DFT results

r2SCAN meta-GGA gives Ni6 Pb1 Sn1 [#65] a ΔHf of 0.05 eV atom⁻¹.